Computed values

PBE+D3(BJ) predicts that In3GaSe3S (P3m1) has a unit cell dimension a of 3.926 Å, a cell length c of 16.33 Å, a density of 5.205 g/cc, an average nearest-neighbor distance of 2.585 Å, a shortest Ga–neighbor distance in the first coordination shell of 2.525 Å and a maximum distance from Ga to its first-shell neighbors of 2.624 Å.